compound & symmetry & functional & formation energy [eV/atom] \\
\hline
SiN$_2$O$_7$ & P-1 & HSE06+D3 & -0.94 \\
Mg$_3$Fe$_9$O$_{16}$ & I-42d & r2SCAN+U & -1.96 \\